At the r2SCAN level, GdRhTl5 (P4/mmm) shows a mass per unit volume of 12.20 g/cm^3, a decomposition energy (negative if stable) of 49 meV per atom, a cohesive energy (E_coh) of 3.05 eV atom⁻¹ and a DOS at the Fermi level of 0.38 per eV per atom.
At the r2SCAN level, CaFe2O4 (R3m) shows a mass per unit volume of 4.26 g/cm^3 and a cohesive energy (E_coh) of 5.29 eV atom⁻¹. In the lab, CaFe2O4 (Pnma) shows a density of 4.81 g/cm³.
According to r2SCAN+rVV10, Cs2KBiF6 (Fm-3m) has a mass per unit volume of 4.85 g/cm^3, a decomposition energy (negative if stable) of 6 meV per atom and a cohesive energy (E_coh) of 3.93 eV atom⁻¹.
According to r2SCAN, KP4N7 (Pnma) has a mass per unit volume of 3.07 g/cm^3 and a cohesive energy (E_coh) of 4.64 eV atom⁻¹.